DFT results

Crystal, Symmetry, Case, Method, Remark, Computed band gap [eV], observed
CsCl-type TmCd, #221, -, PBEsol+SOC, -, 0.00, -
Zr₂TiIr₂RhIn₃, #38, -, DFT-HSE06, -, 0.00, -
In₃BiSb₂S₆, #8, -, RS-DDH, -, 0.89, -
ordered Rb₀.₅K₀.₅C, #62, -, r2SCAN+D3(BJ)-ATM, -, 4.13, -
ordered YSc₀.₅Al₀.₅N₂, #12, "(010) slab, t_film = 6.5 Å", HSEsol, "doubtful: the cells may differ in a second way, such as a distortion that only some of them made, so their differences needn't come from the stated change", 1.87, -
TiCoGe, -, "(10-10) film, about 10 Å thick (on the ordered crystal's own axes), with Ni for the outermost Co", DFT-r2SCAN, -, 0.00, -
Y₃RuIn₃Ge₂, #189, "(101̄0) slab, t_film = 6.3 Å", MS0, -, 0.00, -
ordered InP₀.₂₅As₀.₇₅, #166, -, DFT-HSE06, -, 0.00, -
Mg₂Ga₂Al₃, #12, -, DFT (LDA), -, 0.00, -
Au2ZnAl2, Pmmn, "(010) surface, 8.7 Å film", DFT-HSE06, -, 0.00, -
Y₅Sc₃As₈, #166, -, DFT-PBEsol, -, 0.00, -
KTlCl₄, #88, -, DFT-HSE06, -, 3.74, -
WRh₂Cu, -, "film, in (100) orientation,, ~8 Å thick ({110} of the parent tetragonal lattice), outermost Cu replaced by Co", DFT-HSE06, -, 0.00, -
TaAl, #141, "(101) slab, t_film = 10.7 Å", r2SCAN+SOC, -, 0.00, "bulk TaAl (phase not stated): band gap = 0 eV (metallic, no gap)"
CaMgAu₅, #119, -, DFT-HSE06, -, 0.00, -
B₄CO₄, #82, "(110) slab, t_film = 12.1 Å", HISS, -, 6.59, -